Simulation summary

hybrid DFT (HSE06) gives Mo incorporated on the Ga sublattice in monoclinic Ga₂O₃ (charge +1, spin 1, on the Ga site with 6 O at a mean 2.00 Å, about C1 symmetry, nucleus: Mo with 6 O at 1.94 to 2.11 Å, part of the defect and with the most spin) (remark: transition-metal guests' couplings missed their lab check; the orbital term is left out, and may be large) a principal ⁹⁵Mo hyperfine value (smallest in size) of 50.8 MHz, a principal ⁹⁵Mo hyperfine value (middle in size) of 100 MHz, a principal ⁹⁵Mo hyperfine value (largest in size) of 101 MHz and a core-polarization part of the isotropic ⁹⁵Mo hyperfine coupling of 18.2 MHz.